DFT results

the reaction cyclo[C(CH3)CH2CH2CH2CH2]* → cyclo[C(CH3)CH2CH2CH2CH]* + H* on Ir(111) | harmonic transition-state theory on r2SCAN+rVV10//rev-vdW-DF2 (remark: the same calculation in rev-vdW-DF2 missed its lab check on barriers) | log10 of the forward rate constant in s⁻¹ (200 °C) 10.2 | log10 of the forward rate constant in s⁻¹ (300 °C) 10.7 | log10 of the forward rate constant in s⁻¹ (400 °C) 11.1 | log10 of the backward rate constant in s⁻¹ (300 °C, per site at unit coverages) 5.8
CCHC(C)CHCCHC(ads) → CHCCHC(C)CHC(ads) + C(ads) on Ru(101̄1) | harmonic transition-state theory on optB88-vdW//rev-vdW-DF2 (remark: the same calculation in rev-vdW-DF2 missed its lab check on barriers) | log10 of the forward rate constant in s⁻¹ (200 °C) 0.5 | log10 of the forward rate constant in s⁻¹ (300 °C) 2.8 | log10 of the forward rate constant in s⁻¹ (400 °C) 4.4 | log10 of the backward rate constant in s⁻¹ (300 °C, per site at unit coverages) 1.1